Computed values

| crystal | case | method | remark | core-level Ge 3d5/2 binding energy (from the vacuum level of the adsorbate-free surface, calibrated to one measured line) [eV] | core-level Ge 3d5/2 binding-energy shift (relative to the substrate's own line) [eV] |
|---|---|---|---|---|---|
| pristine p(2×2)-reconstructed Ge(100) with buckled dimers | surface Ge atom (bonded to 3 Ge, and to F of the adsorbate; 0.4 Å below the adsorbate-free surface's top heavy atom; one of 3 alike) beside reacted ClF3 (split into Cl (on Ge) and 3 × F (on Ge)), adsorbate coverage of 0.78 per nm² | HSE06 ΔSCF on r2SCAN+rVV10 geometries | a 3p hole stands in for the 3d one; other products may be lower | 34.53 | 0.71 |